the gas-phase dissociation HfCl3(NH3) → HfCl3 + NH3 | ωB97M-V//ωB97X-D3(BJ) (remark: not checked against measurements) | BDE(0 K): 1.03 eV
B- and P-doped silica glass with B:P:Si = 3:2:14 (simulated as Si28B6P4O75), one Cl2 molecule, static, min.-energy site, 1 cell, d(center–nearest atom) = 2.91 Å in pristine glass, min. contact d(Cl···O) = 2.66 Å | r2SCAN+rVV10 (remark: the glass is a bond-switching model) | highest harmonic normal-mode frequency of the gas species with the glass network fixed: 530 1/cm | 2nd highest harmonic normal-mode frequency of the gas species with the glass network fixed: 150 1/cm | rigid-host harmonic frequency ω of guest mode 3 (in descending order of frequency): 130 1/cm | 4th highest harmonic frequency of the guest (host atoms fixed): 90 1/cm | 5th highest harmonic frequency of the guest (host atoms fixed): 80 1/cm | 6th highest harmonic frequency of the guest (host atoms fixed): 50 1/cm
the fcc Ir(111) / C54 TiSi2(001) junction, listed from the bottom up, matched at 3:1 surface cells, strained by up to 0.7%, close-packed rows parallel, with a the shortest axis and c the longest | DFT-r2SCAN (remark: an idealized interface) | Q_Bader/A of the lower Ir: -9.1 e/nm² | areal net Bader charge of the upper TiSi2: 9.1 e/nm²
clean Mo(110) surface, reaction Mo(NMe2)4 → Mo(NMe2)3* + NMe2* (Mo(NMe2)4 = tetrakis(dimethylamido)molybdenum) at a full inhibitor layer of bis(dimethylamino)dimethylsilane (bound by SiMe2(NMe2)2 → SiC6H17N2* + ½ H2; 2.0 per nm²), less one molecule per cell,, slab cell with a surface area of 1.54 nm² | r2SCAN+rVV10 (remark: not checked against measurements; the inhibitors move aside, over an unknown barrier) | energy of the adsorbed products relative to the separated reactants: -1.94 eV
clean Cu(111) surface, butanoic acid adsorbed, slab cell with a surface area of 0.88 nm² | transition-state theory on optB88-vdW//r2SCAN+rVV10 (remark: not checked against measurements) | activation energy of non-dissociative desorption at 250 °C (Arrhenius): 0.61 eV | log10 k_des (k_des in s⁻¹) for desorption of the intact molecule at 150 °C: 9.5 | log10 k_des (k_des in s⁻¹) for desorption of the intact molecule at 250 °C: 10.9 | log10 k_des (k_des in s⁻¹) for desorption of the intact molecule at 350 °C: 11.9 | log10 k_des (k_des in s⁻¹) for desorption of the intact molecule at 450 °C: 12.5
gas-phase reaction HfI4 + HOSiH2OSiH2OH → Hf(OSiH2OSiH2OH)I3 + HI, second reactant: a molecular model of a pair of neighbouring silanols; surface modeled: silica | ωB97X-D3(BJ) (remark: the new group bends back onto the metal, which a surface may not allow) | length of the newly formed Hf–O bond in the first product: 1.92 angstrom | Mayer bond index for the Hf-O bond formed in the first product: 1.08 | q_Hf (Hirshfeld, product 1): 0.54 e
LaF3(0001), top La atom (originally bonded to 9 F) carrying 3 Cl (the surface has 3 F fewer), 1.33 nm² cell | r2SCAN+rVV10 | Bader charge on La: 2.33 e | total ligand charge from Bader analysis: -2.22 e | outward displacement of the La atom: 0.02 angstrom | smallest bond length linking the lanthanum atom to the surface: 2.42 angstrom | number of remaining La–surface bonds: 6
amorphous In-Ga-Zn oxide (In:Ga:Zn = 2:3:1), In atom (neighbours O at 2.04, 2.06, 2.06, 2.13 and 2.64 Å; nearest metal Zn at 2.81 Å; 4.97 Å from the defect) at an O vacancy (charge +1; the missing O was bonded to 2 In and 1 Ga; nearest metals Ga at 1.8 Å, In at 2.5 Å, In at 2.5 Å, Zn at 2.9 Å and Ga at 3.0 Å) | HSE06 on r2SCAN geometries (remark: a learned potential made the glass; it may ionize in a larger cell; this form is never the stable one in HSE06) | s-like net spin within the atom's PAW radius: 0.011 electrons | l = 1 projected spin population in the atom's PAW augmentation sphere: 0.005 electrons | d spin density integrated over the atom's PAW sphere: 0.000 electrons